| Compound | Space group | Case | Functional | Remark | Result |
|---|---|---|---|---|---|
| amorphous SiBCN with 8% H (modelled as Si28B24N54C8H10) | - | reaction Si-C + CH3OH → Si-OCH3 + H-C of one molecule with one Si-C bond, at one 1.9 Å bond picked as typical, with the attacked Si bonded to 3 N and 1 C, and the leaving C to 2 B and 2 Si at angles of 99°, 107° and 119° to the bond | r2SCAN+rVV10 | the glass is a bond-switching model; other bonds change too; this glass's gap and easiest reactions may be those of defects; the highest of 2 saddles | zero-point correction to the transition-state energy (relative to the free gas and the empty glass) 0.02 eV |
| monoclinic Ga<sub>2</sub>O<sub>3</sub> | - | N<sub>O</sub>-Li<sub>Ga</sub>, charge +1, spin 1, on the Ga site with 4 O at a mean 1.84 Å and the O site with 3 Ga at a mean 1.91 Å, about C1 symmetry, nucleus: Ga with 5 O at 1.92 to 2.04 Å and 1 N at 2.20 Å, 2.2 Å from the atom with the most spin | HSE06 hybrid DFT | - | net spin on the atom (in its Voronoi cell) 0.035 electrons; net s spin on the atom (in its PAW sphere) 0.005 electrons; net p spin on the atom (in its PAW sphere) 0.014 electrons; net d spin on the atom (in its PAW sphere) 0.015 electrons |
| the reaction cyclo[CCHCHCH(O)CHCH]* + O* → cyclo[CCCHCH(O)CHCH]* + OH* on Ir(100) | - | - | r2SCAN+rVV10//rev-vdW-DF2 | not checked against measurements | reaction energy (each species adsorbed separately) -0.06 eV |
| carbon-doped oxide (SiCOH) with one CH3 for every three Si (amorphous Si<sub>30</sub>C<sub>10</sub>O<sub>55</sub>H<sub>30</sub> model) | - | reaction Si-CH3 + H2S → Si-SH + CH4 of one molecule with one Si-CH3 bond, site selected for a low-lying product state, Si–C distance 1.84 Å, first shell of 3 O and 1 C for the attacked Si, 3 H and 1 Si for the leaving C, Si–C–neighbor angles 110°, 111°, 112° | transition-state theory on r2SCAN+rVV10 | not checked against measurements; the glass is a bond-switching model; may be several orders of magnitude too high; no tunnelling or back reaction | log10 of the rate constant in s⁻¹ (once the molecule is beside the bond, 25 °C) -32.7; log10 of the rate per bond in s⁻¹ (in equilibrium with the gas at 1 bar, 25 °C) -32.9 |
| 6.5 O atoms nm⁻² on initially bare Si<sub>0.5</sub>Ge<sub>0.5</sub>(100) with p(2×2) buckled dimers | - | removal of one surface atom as Ge(g), surface unit cell of 1.23 nm² | rev-vdW-DF2//r2SCAN+rVV10 | not checked against measurements; a rebuilt layer, which a real surface needn't reach; an upper bound; one random arrangement of the alloy | removal energy (at the easiest site found, with any ligands taken from the surface) 5.26 eV |
| zinc-blende InAs | F-43m | interstitial Al, charge +3, no free-carrier scattering | HSE06 (partly with r2SCAN force constants) + T-matrix and Boltzmann transport | the same calculation in r2SCAN missed its lab check on dopants that give free carriers; the defect's scattering is probably a little low | threshold defect concentration (lowering the lattice thermal conductivity at 300 K by 10%) 6.7e+18 cm⁻³; threshold defect concentration (lowering the lattice thermal conductivity at 300 K by 50%) 1.4e+20 cm⁻³ |
| amorphous indium-zinc oxide (1:3 In:Zn) | - | In atom (with a share of the trapped electrons; neighbours O at 2.09, 2.13, 2.16 and 2.63 Å; nearest metal Zn at 2.65 Å; 3.57 Å from the defect) at interstitial H (charge -1; as a hydroxyl; nearest metals Zn at 2.3 Å, Zn at 2.4 Å, Zn at 2.5 Å, Zn at 2.5 Å and Zn at 2.5 Å) | LAK ΔSCF on r2SCAN geometries | not checked against measurements; a learned potential made the glass; it may ionize in a larger cell; metals trap two of the electrons, and in HSE06 such forms are almost never as stable as charge +1; without the cell's charged background, about 0.2 eV higher per unit of positive charge | core-level In 3d binding-energy shift (relative to its element's mean in the defect-free film) -0.96 eV |
| α-quartz O<sub>2</sub>Si | - | Cu<sub>i</sub>-C<sub>O</sub>, total magnetic moment 1 μB for q = 0 and 0 μB for q = -1, metastable configuration at q = 0 | HISS | such values missed their lab check | vertical emission energy if radiative (electron capture at charge 0) 2.47 eV; vertical photoionization energy (electron release from charge -1) 5.25 eV; vertical emission energy if radiative (hole capture at charge -1) 3.72 eV; vertical photoionization energy (hole release from charge 0) 6.50 eV |
| the gas-phase protolysis MoBr4 + HCOOH → Mo(HCOO)Br3 + HBr | - | - | ωB97X-D3(BJ) | - | Mo-O distance (new bond in the first product) 1.99 Å; Mo-O Mayer bond order (new bond in the first product) 1.10; Hirshfeld charge on the Mo in the first product 0.58 e; H-Br distance (new bond in the second product) 1.42 Å; H-Br Mayer bond order (new bond in the second product) 0.99 |
| AlN | - | Li<sub>Al</sub>-Be<sub>Al</sub>, charge -1, spin 1, about C1 symmetry, nucleus: N with 1 Be at 1.78 Å, 2 Al at 1.89 to 1.91 Å and 1 Li at 2.18 Å, with the most spin | r2SCAN on HSE06 geometries | - | quadrupole coupling eQVzz/h of ¹⁴N 5.42 MHz; net spin on the atom (in its Voronoi cell) 0.743 electrons |
| Ru substituting for Si at the coincidence interface of tetragonal MoSi2(110) with Si-terminated 3C-SiC(111) | - | one solute atom per 0.71 nm², matched at 4:9 surface cells, rotated by 0.1°, SiC strained by -2% and -2.3% | DFT (PBEsol) | the same calculation in r2SCAN missed its lab check; an idealized interface, with no sites tried inside the SiC | Rice-Wang change in the work of separation per solute atom (negative if embrittling) (solute on the MoSi2 fracture surface) -0.13 eV |
| Ni2Al3 | P-3m1 | N migration by the interstitial mechanism, in the fastest direction, within the (001) plane, under 1 bar of N2, as if the solution stayed dilute and no compound formed | RPBE + harmonic transition-state theory on rescaled r2SCAN geometries and vibrations | not checked against measurements; the lowest interstitial has a host atom off its site, which may take a high barrier to reach; in the undisturbed crystal it would dissolve less, bind to vacancies more strongly and perhaps move faster; the barrier within one plane is at rougher settings; one hop wasn't confirmed by a DFT saddle, so a barrier may be higher; reaching this path from the most stable site may cost more | log10 of the permeability in atoms/(m s) (100 °C) -4.8; log10 of the permeability in atoms/(m s) (400 °C) 5.1; log10 of the permeability in atoms/(m s) (800 °C) 9.7 |
| InP | #216 | ordered alloy with silicon at a site fraction x = 1/8 on the indium sublattice, F-43m In<sub>7</sub>SiP<sub>8</sub> cell, zero net charge, (111)[11-2] shear deformation with all other strains free to relax | r2SCAN meta-GGA | - | strain energy (at 38.5% shear strain) 142.1 meV/atom; strain energy (at 39.4% shear strain) 147.3 meV/atom |
| amorphous indium-gallium oxide (1:1 In:Ga) | - | O atom (bonded to 4 In; 3.28 Å from the defect) at an O vacancy (charge 0; the missing O was bonded to 3 In and 1 Ga; nearest metals Ga at 1.6 Å, In at 2.1 Å, In at 2.3 Å, In at 2.6 Å and In at 3.2 Å) | LAK on r2SCAN geometries | such values missed their lab check; a learned potential made the glass; the sign means little, as η is near 1 | quadrupole coupling C_Q of ¹⁷O 2.74 MHz |
| tetragonal O<sub>3</sub>SrTi | #140 | F<sub>O</sub>-Al<sub>Ti</sub>, charge +1, spin 1/2, on the O site with 4 Sr and 2 Ti at a mean 2.49 Å, about C1 symmetry, nucleus: F with 1 Al at 2.00 Å, 1 Ti at 2.20 Å and 2 Sr at 2.64 to 2.72 Å, part of the defect, 2.64 Å from the atom with the most spin | HSE06 hybrid DFT | some of the distortion may be the host's own; in a test radical the isotropic part was over 25% off the all-electron value | isotropic ¹⁹F hyperfine coupling a -16.8 MHz; axial ¹⁹F hyperfine coupling b (A∥ = a + 2b) 1.00 MHz |
| the reaction Al(CH3CH(CH2)CH3)(dmap)* → Al(dmap)* + CH3CH(CH2)CH3* on Al-terminated NiAl(100) | - | dmap: 1-dimethylamino-2-propoxide | harmonic transition-state theory on optB88-vdW//rev-vdW-DF2 | the same calculation in rev-vdW-DF2 missed its lab check on barriers; the saddle has no imaginary mode on a rigid slab | log10 of the forward rate constant in s⁻¹ (200 °C) 6.1; log10 of the forward rate constant in s⁻¹ (300 °C) 7.2; log10 of the forward rate constant in s⁻¹ (400 °C) 7.9; log10 of the backward rate constant in s⁻¹ (300 °C, per site at unit coverages) 4.6 |
| GaN(10-10) passivated with NH<sub>2</sub> on Ga and H on N, one on each top-layer atom | - | reaction N-GaMe2* + NH2 → N-GaMe(NH2)* + Me (ligand's substitution by a radical; following N-H* + GaMe3 → N-GaMe2* + CH4; the grafted Ga is bonded to one N and one NH2 of the surface), surface cell area 0.99 nm² | transition-state theory on rev-vdW-DF2//r2SCAN+rVV10 | not checked against measurements | log10 of the rate of crossing the barrier in s⁻¹ (from the gas at 1 Torr, per free site, 100 °C) -6.0; log10 of the rate of crossing the barrier in s⁻¹ (from the gas at 1 Torr, per free site, 200 °C) -4.3; log10 of the rate of crossing the barrier in s⁻¹ (from the gas at 1 Torr, per free site, 300 °C) -3.1; log10 of the rate of crossing the barrier in s⁻¹ (from the gas at 1 Torr, per free site, 400 °C) -2.2; log10 of the rate constant of crossing the barrier in s⁻¹ (from the adsorbed state, 100 °C) 1.0; log10 of the rate constant of crossing the barrier in s⁻¹ (from the adsorbed state, 200 °C) 3.0 |
| HfZrO4 | Pc | vacancy of O next to interstitial H, on the O site with 2 Hf + 2 Zr neighbours at a mean 2.19 Å, net spin 0 μB at charge -1 and 1 μB at charge -2, in a metastable form at charge -2 | HSE06 + one-dimensional multiphonon theory | such values missed their lab check badly, and real capture can be far faster | direct multiphonon capture cross-section at 300 K (electron capture at charge -1) 6.8e-17 cm²; direct multiphonon capture cross-section at 150 K (electron capture at charge -1) 1.2e-17 cm²; direct multiphonon capture cross-section at 450 K (electron capture at charge -1) 1.6e-16 cm²; direct multiphonon capture coefficient at 300 K (electron capture at charge -1) 5.9e-10 cm³/s; activation energy of the capture cross-section near 300 K (electron capture at charge -1) 0.06 eV |
| cubic C | #227 | S_C at the 90° Shockley partial, Burgers vector 1/6⟨112⟩, line along ⟨110⟩, glide plane (111), core structure: glide set, with the double-period reconstruction, one defect per 10.1 Å of line | dielectric-dependent r2SCAN hybrid on r2SCAN geometries | the same calculation in r2SCAN missed its lab check in Si | binding energy to the dislocation (positive if they attract, Fermi level at mid-gap, charge 0 at the core and +1 in the bulk) 4.24 eV |
| nitrided SiO2 on the polar faces of 4H-SiC | - | O atom (bonded to 2 Si at 1.60 to 1.69 Å with an angle of 115°; 2.3 Å from the defect's centre; 2.8 Å into the amorphous SiO2 from the interface at the Si face (0001) of 4H-SiC) at interstitial H (charge -1; 3.1 Å into the amorphous SiO2 from the interface at the Si face (0001) of 4H-SiC) in a stack | HSE06 ΔSCF | atoms' shifts narrowly missed their lab check; one small model of the interface | core-level O 1s binding-energy shift (relative to the same atom without the defect) -1.93 eV |
| T-phase (P42/nmc) ZrO<sub>2</sub> (110) film with 6 layers of metal ions and vacuum on both sides | - | indexed with a = 3.6 Å, b = 3.6 Å, c = 5.2 Å, coverage of 1 HCl per 26 Å² on each surface | one-shot HSE06 on r2SCAN+rVV10 orbitals and geometries | not checked against measurements; it may have no barrier to the lower form; sensitive to the arrangement of H; only metastable; the k-mesh can miss a band edge | electron affinity (from the bulk band edge, face with the higher vacuum level) 2.84 eV; electron affinity (from the bulk band edge, face with the lower vacuum level) 2.71 eV |
| attack of the HO2⁻ anion on the Si-N bond of the silicon nitride model cluster Si(OH)3-NHSi(OH)3 in aqueous solution, cleaving it with the O-O bond of the anion preserved | - | microsolvated by 3 extra waters, 1 mol/L etchant, associative route | ωB97M-V/C-PCM//B3LYP-D4 | this method missed its lab check | Gibbs energy of the reactant complex relative to the separated reactants (25 °C) -26.2 kJ/mol; Gibbs energy of the first transition state relative to the separated reactants (Si-O forms, 25 °C) 9.6 kJ/mol; Gibbs energy of the first intermediate relative to the separated reactants (adduct, 25 °C) -7.5 kJ/mol; Gibbs energy of the second transition state relative to the separated reactants (H transfer, 25 °C) 26.6 kJ/mol; Gibbs energy of the second intermediate relative to the separated reactants (adduct, 25 °C) -11.1 kJ/mol; Gibbs energy of the third transition state relative to the separated reactants (Si-N breaks, 25 °C) -0.4 kJ/mol |
| gas-phase dissociation ZnEt(NiPr2)⁺ → ZnEt + NiPr2⁺ (rearranged) | - | - | ωB97M-V//ωB97X-D3(BJ) | not checked against measurements | dissociation energy at 0 K 0.66 eV |
| a shorted capacitor of wurtzite Al0.67Sc0.33N (0001) between Ru(0001) electrodes | - | 8 cation planes thick, ordered alloy with zigzag chains of the rarer cation, hcp Ru strained to fit the film, abrupt single-domain model, with 2/3 N added for each outermost cation at its top interface, at the bottom electrode | PBEsol with a finer k-mesh on r2SCAN+rVV10 geometries | the same calculation in r2SCAN+rVV10 missed its lab check; includes any change in the interface's bonding | change in the electron barrier on polarization switching (pointing away from the electrode minus toward it) -0.16 eV |